DFT results

Calculations on H2HgNCl (Pmma, #51) (+1% uniaxial strain along [010], other dimensions held) with rVV10 yield a frequency of the lowest Γ-point optical mode (negative values denote imaginary frequencies) of 41.63 cm-1. With MACE-MPA-0 (machine-learned potential), we obtain for ScNa2SbS4 (P2/m, #10) a frequency of the lowest Γ-point optical mode (negative values denote imaginary frequencies) of 73.70 cm-1.